[DFT (r2SCAN)] Ta₅Si (R-3m, no. 166): cell volume per atom = 17.7 Å3/atom
[vdW-DF3-opt2] MoMgO₄ (I4₁/a, no. 88) (remark: doubtful): directional harmonic mean hole mass ⟨1/mh*⟩⁻¹ = 1.806 mₑ
[CAM-B3LYP] Cd₃Ca₂Se₄Te (Cm, no. 8), uniaxial strain ε = +0.75% along [100]: calculated minimum direct band gap = 4.353 eV
[DFT (r2SCAN)] AlIr₂HfY (I-4m2, no. 119), in the unit cell of YTiIr₂Al: calculated energy gap = 0.00 eV